r²SCAN run on B6TeO12(0001) surface (R-3, rhombohedral) finished: surface energy = 0.17 J/m2
r²SCAN run on Ho5Fe18CoAs12 (P-62m), (11-20) surface (remark: perhaps lowered by a distortion) finished: surface energy = 1.30 J/m2
r²SCAN run on Pb2LuTaO6 (R3), (01-12) surface (remark: perhaps lowered by a distortion) finished: surface energy = 0.90 J/m2
r2SCAN+rVV10 run on Mg2HgSe3 (magnesium mercury selenide) (Cc, monoclinic), (13-3) face finished: surface energy = 0.52 J/m2
r²SCAN run on YNbB4 (yttrium niobium boride) (Pmmm, orthorhombic), (111) face finished: surface energy = 2.30 J/m2
r²SCAN run on Cu4TlTeSe2(001) surface (P4/mmm, tetragonal) finished: surface energy = 0.19 J/m2
r2SCAN+rVV10 run on TiTe3 (titanium telluride) (P21/m, monoclinic), (100) face finished: surface energy = 0.26 J/m2
r²SCAN run on Co7ZnB4 (Cmmm), (011) surface finished: surface energy = 2.38 J/m2
PBEsol run on Sc7Ti4N12 (scandium titanium nitride) (P-1, triclinic), (013) face finished: surface energy = 1.29 J/m2
PBEsol run on Ti7Ta3C8 (titanium tantalum carbide) (Pm, monoclinic), (11-3) face finished: surface energy = 2.20 J/m2
r2SCAN+rVV10 run on AlIn4Li2As3Se4(110) surface (Cmc21, orthorhombic) finished: surface energy = 0.57 J/m2
LDA run on MnB4 (manganese boride) (P21/c, monoclinic), (100) face, spin-restricted finished: surface energy = 2.28 J/m2
r²SCAN run on Ir4Si5 (iridium silicide) (P21/m, monoclinic), (10-1) face finished: surface energy = 1.87 J/m2
r²SCAN run on Hf-Ni compound HfNi3 (Pm-3m, cubic), (110) face, spin-restricted finished: surface energy = 2.54 J/m2
r²SCAN run on Sc-Rh-Ga compound ScRh3Ga2 (Cmmm, orthorhombic), (100) face finished: surface energy = 1.80 J/m2
r²SCAN run on Ca5Sn2Ge2Te3 (P4/mmm), (001) surface finished: surface energy = 0.33 J/m2